With MS2, we obtain for Hf$_2$TiNb$_4$N$_7$ (Imm2) (sheared by +1.12% between the [100] and [001] axes) a N(E) within ~0.4 eV of E$_F$ of 0.405 states/eV per atom. With PBE, we obtain for W$_3$VS$_8$ (Pmm2) (sheared by +2.4% between the [001] and [100] axes) a N(E) within ~0.4 eV of E$_F$ of 0.234 states/eV per atom.